DFT results

transition-state theory on rev-vdW-DF2//r2SCAN+rVV10 gives the reaction Ru(tmm)(CO)3 → Ru(tmm)(CO)2* + CO (Ru(tmm)(CO)3 = tricarbonyl(trimethylenemethane)ruthenium) at a full inhibitor layer of 2,2,6,6-tetramethyl-3,5-heptanedione (enol) (bound by Hthd + OH* → C11H19O2* + H2O; 1.4 per nm²), less one molecule per cell, on non-crystalline SiO₂ with 4.1 surface OH groups per square nanometer (1.45 nm² slab cell, gas phase at 10 Pa) (remark: not checked against measurements; from a constrained structure, not a true saddle; one patch of a glass that a learned potential made; the constraint may raise the top; the slab has a lower form; with estimated vibrations) a log10 of the site-normalized net reaction rate in s⁻¹ at 150 °C, with competing channels neglected of -21.3, a log10 of the site-normalized net reaction rate in s⁻¹ at 250 °C, with competing channels neglected of -17.6 and a log10 of the site-normalized net reaction rate in s⁻¹ at 350 °C, with competing channels neglected of -15.0.